First-principles data

alpha-cristobalite SiO2 (101) surface carrying 4.9 × 10¹⁴ single silanols/cm², band of the symmetric Si-C stretch of CH3 bonded to Si (mixed with the symmetric Si-O stretch of O bonded to two Si; one mode per cell) at the reacting site before the step O-SiMe3* + Sn(NMe2)4 → O-Sn(NMe2)3* + SiMe3(NMe2) (earlier: SiMe3(NMe2) binds at O-H and loses NMe2 as HNMe2), A_cell = 1.6 nm²; r²SCAN+rVV10 (remark: less sure, as it couples to atoms that were held); relative weight of the specified vibration in the band: 72 %